Computed values

r2SCAN+SOC gives a (11-20)-oriented surface of trigonal PtSbSe (space group #156) (7.8 Å thick film) (remark: doubtful: it includes the strain energy of another functional's geometry) a surface formation energy of 0.83 J/m².
DFT (LDA) predicts that a (010) film of La6Ag5Al (about 8 Å thick ({110} on the underlying cubic axes), with Au for the outermost Ag) has a density of states within about 0.2 eV of the Fermi energy of 0.939 states/eV per atom.
r2SCAN+rVV10 predicts that a neutral Ge-on-Ni antisite (12-fold site) in BaNi3Ge2 (space group P63/mmc) (36-atom cell, from the pure elements) has a ΔE<sub>f</sub> of 0.31 eV.
DFT (r2SCAN) gives orthorhombic V<sub>3</sub>CrFe<sub>10</sub> (space group #38) (remark: doubtful) a density of states within about 0.4 eV of the Fermi energy of 0.566 states/eV per atom, a degree of spin polarisation around E<sub>F</sub> of -29.68 % and a highest spin magnetic moment among all atomic sites of 2.792 Bohr magnetons.
HSE06+D3(BJ) gives calcium replacing molybdenum in 2H-MoSe<sub>2</sub> (Ca doping level: 12.5%) a highest spin magnetic moment among all atomic sites of 0.450 Bohr magnetons.
r2SCAN+SOC gives PtPd12Bi3 (space group P4/mmm) a density of states within about 0.4 eV of the Fermi energy of 0.683 states/eV per atom.
DFT (PBEsol) gives rhombohedral V<sub>3</sub>Mn<sub>2</sub>Al<sub>2</sub> (space group #166) a heat of formation of -0.27 eV/atom.
OFR2 gives monoclinic Li<sub>8</sub>Pb<sub>3</sub> (space group #12) a density of states within about 0.4 eV of the Fermi energy of 0.234 states/eV per atom.